First-principles data

We ran r2SCAN on V substituting for Si at the C-core vacancy-type Frank partial dislocation in carborundum [P6_3mc] (4H polytype, b = 1/4[0001], line direction ⟨11-20⟩, fault plane (0001), lowest-energy core found, one defect every 12.3 Å along the line) (remark: this method missed its lab check in Si) and found that its binding energy to the dislocation (positive if they attract, Fermi level 0.57 eV above the valence band) is 1.52 eV and its binding energy to the dislocation (positive if they attract, Fermi level 1.74 eV above the valence band) is 2.10 eV.

When interstitial V at the perfect screw dislocation in Si [Fd-3m] (Burgers vector 1/2⟨110⟩, line along ⟨110⟩, core structure: glide set, reconstructed with a double period, one defect per 15.4 Å of line) is calculated with HSE06 on r2SCAN geometries (remark: the same calculation in r2SCAN missed its lab check; the clean core has a lower form, which was corrected for), the binding energy to the dislocation (positive if they attract, Fermi level 0.22 eV above the valence band) is 0.27 eV and the binding energy to the dislocation (positive if they attract, Fermi level 0.95 eV above the valence band) is 0.76 eV.